DD-RSH-CAM run on BiSbTe3 [P2/m], Pd on Bi's site, an ordered alloy finished: distance from the Pd atom to its nearest neighbour, Te (charge -3) = 2.62 Å, displacement of the Pd atom from the lattice site (charge -3) = 1.71 Å
DD-RSH-CAM run on 2H-MoTe2 [P63/mmc], Pd on Mo's site (remark: this charge state isn't settled) finished: distance from the Pd atom to its nearest neighbour, Te (charge -1) = 2.66 Å, displacement of the Pd atom from the lattice site (charge -1) = 0.10 Å, distance from the Pd atom to its nearest neighbour, Te (charge -2) = 2.58 Å, displacement of the Pd atom from the lattice site (charge -2) = 0.74 Å